Calculations on cubic LuN [Fm-3m] (geometry optimized with r2SCAN) with HSE06 yield a theoretical energy gap of 0.85 eV. Experiment gives it a band gap of 1.6 eV (rock-salt).